Q: What does r2SCAN give for an O atom (bonded to 1 In, 1 Ga and 1 Zn; 3.95 Å from the defect) at interstitial H (charge +1; as a hydroxyl; nearest metals Ga at 2.3 Å, In at 2.6 Å, In at 2.8 Å, Ga at 3.1 Å and In at 3.2 Å) in amorphous In-Ga-Zn oxide (In:Ga:Zn = 2:1:1) (remark: not checked against measurements; a learned potential made the glass; includes a lasting rearrangement of the glass; without the cell's charged background, about 0.2 eV higher per unit of positive charge; with the core hole its sign may differ)?
A: The ΔEB(O 1s, initial state) with respect to the pristine-film O average is -0.24 eV and the initial-state O 1s core-level shift (CLS) from the same atom's binding energy in the pristine structure is -0.15 eV.

Task: estimate the r2SCAN result for an O atom (bonded to 2 In and 1 Ga; 2.62 Å from the defect) at interstitial H (charge -1; as H on metal; nearest metals Zn at 1.6 Å, In at 1.9 Å, In at 2.8 Å, Ga at 3.1 Å and In at 3.4 Å) in amorphous oxide with a metal composition of In:Ga:Zn = 3:2:1 (remark: not checked against measurements; a learned potential made the glass; usually not the lowest form at this charge; includes a lasting rearrangement of the glass; without the cell's charged background, about 0.2 eV higher per unit of positive charge; with the core hole its sign may differ).
Answer: ΔEB(O 1s, initial state) with respect to the pristine-film O average -0.12 eV and initial-state O 1s core-level shift (CLS) from the same atom's binding energy in the pristine structure 0.05 eV